{"formula": "C1 Ge1 O4", "sg": "I-4", "xc": "G0W0+BSE", "median optical transition energy [eV]": 12.55}
{"formula": "Ni1 Pd4 Ru4", "sg": "I4/mmm", "case": "uniaxial strain ε = +3% along [001]", "xc": "r2SCAN+rVV10", "density of states N(E) averaged over approximately EF ± 0.2 eV [states/eV per atom]": 1.464}
{"formula": "YNaPb2S4", "sg": "P2/m", "case": "on the lattice of YNaSn2S4", "xc": "r2SCAN50", "computed direct gap Eg,dir [eV]": 4.027}
{"formula": "Hf1 N4 Ru1 Ti1 Zr1", "sg": "P2/m", "xc": "GGA-PBEsol", "mean atomic volume [Å3/atom]": 10}
{"formula": "Ag2 Mg2 Sr1", "sg": "I4/mmm", "case": "constrained to the SrMg2Zn2 lattice", "xc": "HISS", "computed electronic band gap [eV]": 0.0}
{"formula": "M-niobium(V) oxide", "case": "uniaxial strain ε = +1% along [110]", "xc": "r²SCAN", "conduction-band effective mass [m_e]": 0.55, "observed": "unstrained Nb2O5 (phase not stated): electron mass 3 m_e (density-of-states)"}
{"formula": "Bi1 Te1 Y2", "sg": "Imma", "xc": "SevenNet-0 (machine-learned potential)", "formation enthalpy [eV/atom]": -1.2}
{"formula": "Cu1 In1 O5 Sc2", "sg": "P3m1", "xc": "TPSSh", "remark": "doubtful: the run may have ended in a false, metastable or unconverged electronic or spin state", "computed electronic band gap [eV]": 0.3}
{"formula": "cuprous cyanide (CuCN)", "sg": "P6mm", "xc": "HSE06+D3", "remark": "doubtful: two programs disagree under rev-vdW-DF2", "mean atomic volume [Å3/atom]": 18}
{"formula": "Ge2 S3 Se1", "sg": "Cm", "xc": "GW (G0W0@HSE06)", "computed electronic band gap [eV]": 3.7}
{"formula": "Fe2PdPtTe8", "sg": "C2/m", "xc": "GGA-PBEsol", "maximum first-shell bond length around tellurium [Å]": 2.735}
{"formula": "RuIr7", "sg": "Fm-3m", "xc": "GGA-PBEsol", "mean atomic volume [Å3/atom]": 14}